## low quartz (SiO2), Be_{Si}, charge -1, spin 1/2, about C1 symmetry, nucleus: O with 1 Si at 1.62 Å and 1 Be at 1.64 Å, 2.27 Å from the atom with the most spin
HSE06 results
¹⁷O isotropic hyperfine coupling constant: -61.2 MHz
¹⁷O anisotropic HFCC A_aniso (A∥ = A_iso + 2A_aniso): -74.8 MHz
oxygen-17 quadrupole coupling constant (QCC): -7.34 MHz
EFG asymmetry parameter η: 0.83
net spin within the atom's Voronoi cell: 0.468 electrons
s-orbital spin population in the atom's PAW sphere: 0.011 electrons